crystal, symmetry, system, method, remark, result
orthorhombic SiSeS, Ima2, at T = 300 K, r²SCAN+rVV10, -, lattice thermal conductivity (a) 13 W/(m K); lattice thermal conductivity (b) 0.59 W/(m K); lattice thermal conductivity (c) 0.69 W/(m K)
trigonal intermetallic Cu₂Al₃, P3̄m1, at T = 600 K, DFT (r2SCAN), "metallic, and in good metals electrons carry most of the heat; by r2SCAN, their part is 110 W/(m K) at 300 K; the lattice part leaves out scattering by electrons, so may be too high", lattice thermal conductivity 3.4 W/(m K); isotopically pure lattice thermal conductivity 3.4 W/(m K); lattice thermal conductivity in 100 nm grains 2.8 W/(m K); lattice thermal diffusivity 1.2 mm²/s; isochoric heat capacity 2.77 MJ/(m³ K); heat capacity weighted anharmonic linewidth percent of frequency 4.9
orthorhombic indium aluminum sulfide InAl₄S₇, Pmn2₁, at T = 600 K, DFT (r2SCAN), -, lattice thermal conductivity (a) 1.2 W/(m K); lattice thermal conductivity (b) 1.6 W/(m K); lattice thermal conductivity (c) 2.0 W/(m K)
marcasite-type OsSb₂, -, at T = 300 K, DFT (r2SCAN), -, lattice thermal conductivity 25 W/(m K); isotopically pure lattice thermal conductivity 26 W/(m K); lattice thermal conductivity in 100 nm grains 14 W/(m K); lattice thermal diffusivity 14 mm²/s; isochoric heat capacity 1.82 MJ/(m³ K); heat capacity weighted anharmonic linewidth percent of frequency 0.25
rhombohedral magnesium manganese titanium oxide MgMnTi₂O₆, R3, at T = 300 K, r²SCAN+U, -, lattice thermal conductivity (a) 8.6 W/(m K); lattice thermal conductivity (b) 8.6 W/(m K); lattice thermal conductivity (c) 7.6 W/(m K)
monoclinic Hg₂P₃Cl, C2/c, at T = 300 K, DFT (r2SCAN), -, lattice thermal conductivity 1.6 W/(m K); isotopically pure lattice thermal conductivity 1.6 W/(m K); lattice thermal conductivity in 100 nm grains 1.2 W/(m K); lattice thermal diffusivity 0.95 mm²/s; isochoric heat capacity 1.67 MJ/(m³ K); heat capacity weighted anharmonic linewidth percent of frequency 2.6
cubic intermetallic TiW₃, Fm3̄m, at T = 600 K, DFT (r2SCAN), "metallic, and in good metals electrons carry most of the heat; by r2SCAN, their part is 97 W/(m K) at 300 K; the lattice part leaves out scattering by electrons, so may be too high", lattice thermal conductivity 32 W/(m K); isotopically pure lattice thermal conductivity 32 W/(m K); lattice thermal conductivity in 100 nm grains 17 W/(m K); lattice thermal diffusivity 12 mm²/s; isochoric heat capacity 2.58 MJ/(m³ K); heat capacity weighted anharmonic linewidth percent of frequency 0.35
monoclinic strontium calcium oxide Sr₅CaO₆, C2/m, at T = 300 K, DFT (r2SCAN), -, lattice thermal conductivity 6.6 W/(m K); isotopically pure lattice thermal conductivity 6.6 W/(m K); lattice thermal conductivity in 100 nm grains 3.7 W/(m K); lattice thermal diffusivity 3.0 mm²/s; isochoric heat capacity 2.22 MJ/(m³ K); heat capacity weighted anharmonic linewidth percent of frequency 3.0